Simulation summary

Task: estimate the rev-vdW-DF2 result for 1T-TaSe₂ (P3̄m1) (uniaxial strain ∥ [11̄00]: -2%) (remark: without LO-TO splitting).
Answer: ω_max(Γ) 263 cm-1

Task: estimate the DFT-PBEsol result for Pt₇Ni (Fm3̄m) (biaxially strained by +1% in the (001) plane) (remark: without LO-TO splitting).
Answer: ω_max(Γ) 210 cm-1